Computed values

| Compound | System | Method | Remark | Result |
|---|---|---|---|---|
| monoclinic P21/c HfO2 with 3.12% cation-site Be doping and 1.56% of O sites vacant for charge compensation | σ = 0, single SQS configuration, Hf31BeO63 | HSE06 | - | mean static k value at fixed strain 16.7; lowest eigenvalue of the clamped static dielectric tensor 14.1; intermediate principal static dielectric constant at constant strain 17.4; largest principal static ε_r at constant strain 18.5 |
| Sc-doped tetragonal (P42/nmc) ZrO2 with Sc on 18.8% of cation sites and compensating vacancies on 4.69% of O sites | σ = 0, single SQS configuration, Zr26Sc6O61 | LDA | the same calculation in r2SCAN+rVV10 missed its lab check | mean static k value at fixed strain 29.2; lowest eigenvalue of the clamped static dielectric tensor 24.9; intermediate principal static dielectric constant at constant strain 29.4; largest principal static ε_r at constant strain 33.3 |
| monoclinic (P21/c) Hf0.5Zr0.5O2 with S on 3.12% of the anion sites | stress-free, one quasi-random Hf16Zr16O62S2 cell | r²SCAN+rVV10 | - | mean static k value at fixed strain 19.7; lowest eigenvalue of the clamped static dielectric tensor 16.2; intermediate principal static dielectric constant at constant strain 20.6; largest principal static ε_r at constant strain 22.3 |
| P21/c Hf0.25Zr0.75O2 with 6.25% of the cations replaced by Ce | σ = 0, single SQS configuration, Zr23Hf7Ce2O64 | PBEsol | - | mean static k value at fixed strain 20.9; lowest eigenvalue of the clamped static dielectric tensor 17.4; intermediate principal static dielectric constant at constant strain 21.6; largest principal static ε_r at constant strain 23.7 |
| monoclinic P21/c HfO2 with 6.25% cation-site Sc doping and 1.56% of O sites vacant for charge compensation | -3% biaxial strain relative to the polar phase's (111) plane, lowest-energy orientation for this phase, one Hf30Sc2O63 SQS cell | r²SCAN+rVV10 | not checked against measurements; the monoclinic phase is strongly distorted | mean static k value at fixed strain 19.3; static out-of-plane κ at fixed strain, long axis ≈55° and twofold axis ≈55° from the film normal, normal within its acute angle 18.5; ε_∞ (mean) 4.55; lowest eigenvalue of the clamped static dielectric tensor 15.1; intermediate principal static dielectric constant at constant strain 18.7; largest principal static ε_r at constant strain 24.0 |
| Gd-doped polar orthorhombic HfO2 (Pca2₁) with Gd on 12.5% of cation sites and charge-compensating vacancies on 3.12% of O sites | σ = 0, single SQS configuration, Hf28Gd4O62 | HSE06 | - | mean static k value at fixed strain 21.9; static dielectric constant along the long a axis at fixed strain 19.0; ε_22^S (static) 22.3; ε_cc(0) at fixed strain, c being the polar axis 24.4 |
| HfO2 in the tetragonal P42/nmc phase with 12.5% aluminum and 12.5% tantalum substitution on the cation sublattice | σ = 0, single SQS configuration, Hf24Al4Ta4O64 | r2SCAN | the same calculation in r2SCAN+rVV10 missed its lab check; the tetragonal cell is distorted, and is tetragonal only on average | mean static k value at fixed strain 24.8; lowest eigenvalue of the clamped static dielectric tensor 16.3; intermediate principal static dielectric constant at constant strain 23.0; largest principal static ε_r at constant strain 35.0 |
| tetragonal (P42/nmc) HfO2 with Y on 12.5% of the cation sites and compensating vacancies on 3.12% of the O sites, with the dopants clustered on neighbouring sites | Hf28Y4O62 cell at its equilibrium lattice parameters | r2SCAN | the same calculation in r2SCAN+rVV10 missed its lab check; the tetragonal cell is distorted, and is tetragonal only on average; the cell is held, and may deform if free; linear only in small fields; functionals disagree widely | mean static k value at fixed strain 32.2; lowest eigenvalue of the clamped static dielectric tensor 20.0; intermediate principal static dielectric constant at constant strain 33.5; largest principal static ε_r at constant strain 43.2 |
| Er-doped polar orthorhombic HfO2 (Pca2₁) with Er on 12.5% of cation sites and charge-compensating vacancies on 3.12% of O sites | σ = 0, single SQS configuration, Hf28Er4O62 | LDA | - | mean static k value at fixed strain 22.6; static dielectric constant along the long a axis at fixed strain 19.6; ε_22^S (static) 22.9; ε_cc(0) at fixed strain, c being the polar axis 25.3 |
| monoclinic Hf0.5Zr0.5O2 (P21/c) alloyed with Lu and Ta at 12.5% and 12.5% of the metal sites, respectively | σ = 0, single SQS configuration, Hf12Zr12Lu4Ta4O64 | HSE06 | - | mean static k value at fixed strain 18.7; lowest eigenvalue of the clamped static dielectric tensor 15.5; intermediate principal static dielectric constant at constant strain 19.3; largest principal static ε_r at constant strain 21.2 |
| polar orthorhombic (Pca21) ZrO2 with Bi on 18.8% of the cation sites and compensating vacancies on 4.69% of the O sites | stress-free, one quasi-random Zr26Bi6O61 cell | HSE06 | a more distorted form of the stress-free polar phase is lower | mean static k value at fixed strain 30.5; static dielectric constant along the long a axis at fixed strain 25.2; ε_22^S (static) 31.8; ε_cc(0) at fixed strain, c being the polar axis 34.5 |
| tetragonal P42/nmc phase of ZrO2 with Al (6.25% of cation sites) and Gd (6.25% of cation sites), charge-balanced by vacancies on 3.12% of the O sublattice | σ = 0, single SQS configuration, Zr28Al2Gd2O62 | HSE06 | the same calculation in r2SCAN+rVV10 missed its lab check | mean static k value at fixed strain 33.5; lowest eigenvalue of the clamped static dielectric tensor 28.2; intermediate principal static dielectric constant at constant strain 30.7; largest principal static ε_r at constant strain 41.4 |
| Sn-alloyed BaTiO3 perovskite with 3 Sn on the Ti sublattice per 8 formula units | one quasi-random cell, stress-free, space group Cm, pseudocubic axes a ≤ b ≤ c, single domain at 0 K and fixed strain | r²SCAN+rVV10 with PBEsol's Born charges and ε∞ | this method missed its lab check | isotropic average of the static dielectric tensor 29.2; total (electronic + ionic) dielectric constant along a 29.4; static relative permittivity along the b axis 29.0; static dielectric tensor component ε_cc 29.0 |
| polar orthorhombic (Pca21) ZrO2 with Sc on 3.12% of the cation sites and F on 1.56% of the anion sites | stress-free, one quasi-random Zr31ScO63F cell | HSE06 | - | mean static k value at fixed strain 24.4; static dielectric constant along the long a axis at fixed strain 20.7; ε_22^S (static) 26.1; ε_cc(0) at fixed strain, c being the polar axis 26.2 |
| polar orthorhombic (Pca21) Hf0.5Zr0.5O2 | (001)-oriented film at +1% biaxial strain, single Hf16Zr16O64 special quasirandom structure | LDA | not checked against measurements | mean static k value at fixed strain 23.7; κ along the surface normal of the film (static, fixed strain) 23.7; ε_∞ (mean) 5.33; static dielectric constant along the long a axis at fixed strain 20.9; ε_22^S (static) 26.6; ε_cc(0) at fixed strain, c being the polar axis 23.7 |
| tetragonal (P42/nmc) Hf0.5Zr0.5O2 with Si on 3.12% of the cation sites and uncompensated vacancies on 1.56% of the O sites | stress-free, one quasi-random Zr16Hf15SiO63 cell | HSE06 | the same calculation in r2SCAN+rVV10 missed its lab check; functionals disagree widely | mean static k value at fixed strain 62.6; lowest eigenvalue of the clamped static dielectric tensor 20.5; intermediate principal static dielectric constant at constant strain 69.3; largest principal static ε_r at constant strain 97.9 |
| monoclinic P21/c HfO2 with 6.25% cation-site Sc doping and 1.56% of O sites vacant for charge compensation | σ = 0, single SQS configuration, Hf30Sc2O63 | PBEsol | - | mean static k value at fixed strain 18.0; lowest eigenvalue of the clamped static dielectric tensor 15.1; intermediate principal static dielectric constant at constant strain 18.7; largest principal static ε_r at constant strain 20.3 |
| monoclinic (P21/c) Hf0.5Zr0.5O2 with La on 6.25% of the cation sites and Ta on 6.25% of the cation sites | stress-free, one quasi-random Hf14Zr14La2Ta2O64 cell | PBEsol | - | mean static k value at fixed strain 21.0; lowest eigenvalue of the clamped static dielectric tensor 17.0; intermediate principal static dielectric constant at constant strain 21.9; largest principal static ε_r at constant strain 24.1 |
| monoclinic P21/c Hf0.5Zr0.5O2 with 12.5% cation-site B doping and 3.12% of O sites vacant for charge compensation | σ = 0, single SQS configuration, Hf14Zr14B4O62 | r²SCAN+rVV10 | - | mean static k value at fixed strain 16.3; lowest eigenvalue of the clamped static dielectric tensor 14.3; intermediate principal static dielectric constant at constant strain 16.8; largest principal static ε_r at constant strain 18.0 |
| yttrium- and fluorine-doped tetragonal ZrO2 (space group P42/nmc) with Y on 6.25% of the cation sites and F on 3.12% of the anion sites | σ = 0, single SQS configuration, Zr30Y2O62F2 | PBEsol | the same calculation in r2SCAN+rVV10 missed its lab check | mean static k value at fixed strain 51.6; lowest eigenvalue of the clamped static dielectric tensor 20.4; intermediate principal static dielectric constant at constant strain 65.5; largest principal static ε_r at constant strain 68.8 |
| P21/c HfO2 with 6.25% of the cations replaced by Ti | -2% biaxial strain relative to the polar phase's (001) plane, lowest-energy orientation for this phase, one Hf30Ti2O64 SQS cell | r2SCAN | not checked against measurements | mean static k value at fixed strain 18.0; clamped static out-of-plane κ for the long axis along the film normal and the 2-fold axis in the film plane 15.3; ε_∞ (mean) 4.71; lowest eigenvalue of the clamped static dielectric tensor 14.7; intermediate principal static dielectric constant at constant strain 19.3; largest principal static ε_r at constant strain 20.1 |
| monoclinic P21/c HfO2 with 6.25% cation-site Gd doping and 1.56% of O sites vacant for charge compensation | -3% biaxial strain relative to the polar phase's (001) plane, lowest-energy orientation for this phase, one Hf30Gd2O63 SQS cell | r2SCAN | not checked against measurements | mean static k value at fixed strain 16.7; clamped static out-of-plane κ for the long axis along the film normal and the 2-fold axis in the film plane 14.7; ε_∞ (mean) 4.53; lowest eigenvalue of the clamped static dielectric tensor 14.3; intermediate principal static dielectric constant at constant strain 17.4; largest principal static ε_r at constant strain 18.3 |
| tetragonal (P42/nmc) HfO2 with Al on 6.25% of the cation sites, Sc on 6.25% of the cation sites and compensating vacancies on 3.12% of the O sites | stress-free, one quasi-random Hf28Al2Sc2O62 cell | LDA | the same calculation in r2SCAN+rVV10 missed its lab check; the tetragonal cell is distorted, and is tetragonal only on average | mean static k value at fixed strain 27.0; lowest eigenvalue of the clamped static dielectric tensor 22.5; intermediate principal static dielectric constant at constant strain 26.7; largest principal static ε_r at constant strain 31.7 |
| polar orthorhombic (Pca21) ZrO2 with Ca on 3.12% of the cation sites and Mo on 3.12% of the cation sites | σ = 0, single SQS configuration, Zr30CaMoO64 | r2SCAN | - | mean static k value at fixed strain 28.2; static dielectric constant along the long a axis at fixed strain 22.7; ε_22^S (static) 30.0; ε_cc(0) at fixed strain, c being the polar axis 31.8 |
| polar orthorhombic (Pca21) HfO2 with Sn on 6.25% of the cation sites | (001) film at -2% biaxial strain, one quasi-random Hf30Sn2O64 cell | LDA | not checked against measurements | mean static k value at fixed strain 19.6; κ along the surface normal of the film (static, fixed strain) 20.3; ε_∞ (mean) 5.17; static dielectric constant along the long a axis at fixed strain 17.6; ε_22^S (static) 21.0; ε_cc(0) at fixed strain, c being the polar axis 20.3 |
| polar orthorhombic (Pca21) HfO2 with Te on 12.5% of the cation sites | stress-free, one quasi-random Hf28Te4O64 cell | r2SCAN | - | mean static k value at fixed strain 26.9; static dielectric constant along the long a axis at fixed strain 29.3; ε_22^S (static) 27.1; ε_cc(0) at fixed strain, c being the polar axis 24.3 |
| polar orthorhombic (Pca21) HfO2 with Y on 6.25% of the cation sites and compensating vacancies on 1.56% of the O sites | (111) film at -3% biaxial strain, one quasi-random Hf30Y2O63 cell | r2SCAN | not checked against measurements | mean static k value at fixed strain 20.8; κ along the surface normal of the film (static, fixed strain) 22.4; ε_∞ (mean) 4.66; static dielectric constant along the long a axis at fixed strain 18.1; ε_22^S (static) 21.6; ε_cc(0) at fixed strain, c being the polar axis 22.7 |
| Ca-doped tetragonal (P42/nmc) HfO2 with Ca on 6.25% of cation sites and compensating vacancies on 3.12% of O sites | 0% biaxial strain relative to the polar phase's (001) plane, lowest-energy orientation for this phase, one Hf30Ca2O62 SQS cell | PBEsol | the same calculation in r2SCAN+rVV10 missed its lab check; the tetragonal cell is distorted, and is tetragonal only on average | mean static k value at fixed strain 27.4; out-of-plane static dielectric constant (constant strain, c axis in plane) 28.6; lowest eigenvalue of the clamped static dielectric tensor 23.9; intermediate principal static dielectric constant at constant strain 28.2; largest principal static ε_r at constant strain 30.2 |
| r-TiO2 (rutile phase) | (001)-oriented single-domain P42/mnm film, biaxial misfit strain u_m = -3%, parent rutile axes ordered a ≤ b, 0 K, fixed-strain boundary conditions | LDA | the same calculation in r2SCAN+rVV10 missed its lab check; undoped rutile TiO2 comes out much too soft | isotropic average of the static dielectric tensor 162; static relative permittivity along the film normal 202; total (electronic + ionic) dielectric constant along a 143; static relative permittivity along the b axis 143; static dielectric tensor component ε_cc 202 |
| ZrO2 in the tetragonal P42/nmc phase with 3.12% scandium and 3.12% niobium substitution on the cation sublattice | σ = 0, single SQS configuration, Zr30ScNbO64 | HSE06 | the same calculation in r2SCAN+rVV10 missed its lab check | mean static k value at fixed strain 54.9; lowest eigenvalue of the clamped static dielectric tensor 18.7; intermediate principal static dielectric constant at constant strain 72.7; largest principal static ε_r at constant strain 73.4 |
| monoclinic P21/c ZrO2 with 9.38% cation-site Sr doping and 4.69% of O sites vacant for charge compensation | σ = 0, single SQS configuration, Zr29Sr3O61 | LDA | - | mean static k value at fixed strain 19.2; lowest eigenvalue of the clamped static dielectric tensor 16.7; intermediate principal static dielectric constant at constant strain 19.9; largest principal static ε_r at constant strain 21.1 |
| Ni-doped tetragonal (P42/nmc) HfO2 with Ni on 6.25% of cation sites and compensating vacancies on 3.12% of O sites | σ = 0, single SQS configuration, Hf30Ni2O62 | LDA | the same calculation in r2SCAN+rVV10 missed its lab check; the tetragonal cell is distorted, and is tetragonal only on average; functionals disagree widely | mean static k value at fixed strain 28.2; lowest eigenvalue of the clamped static dielectric tensor 20.5; intermediate principal static dielectric constant at constant strain 30.5; largest principal static ε_r at constant strain 33.6 |